First-principles data

We ran PBE on SnSi4C5 [I-4m2] and found that its lowest q = 0 optical phonon frequency ν_opt (minus sign if imaginary) is 139.4 cm⁻¹.
We ran PBEsol on LiAgTa2O6 [R3] (remark: doubtful) and found that its harmonic average of the effective mass of holes over crystal directions is 1.845 mₑ.
We ran HSE06 on GaAlAsP [I212121] and found that its computed electronic band gap is 2.18 eV.
We ran PBE on Y2AlInN4 [Cm] and found that its calculated density is 5.919 g cm⁻³, its average nearest-neighbor distance ⟨dNN⟩ is 2.180 Å, its length of lattice vector a is 10.94 Å, its lattice parameter b is 3.251 Å, its length of lattice vector c is 5.953 Å and its β (conventional cell) is 95.32 deg.
When MnFeCo3Pd3 [Pmmm] (strained +1.5% in shear between [100] and [001]) is calculated with LDA, the average nearest-neighbor distance ⟨dNN⟩ is 2.504 Å, the shortest Pd–X distance (X in the first shell) is 2.503 Å and the longest center-to-vertex distance in the Pd coordination polyhedron is 2.659 Å.
We ran PBEsol on HfSi5N8 [Pm] and found that its ΔEf is -1.11 eV/atom.
When MgSn3O4 [P4mm] is calculated with r²SCAN+rVV10, the harmonic average of the effective mass of holes over crystal directions is 0.940 mₑ.
When SrMg4Hf [P-6m2] is calculated with SevenNet-l3i5 (machine-learned potential), the ΔEf is 0.15 eV/atom.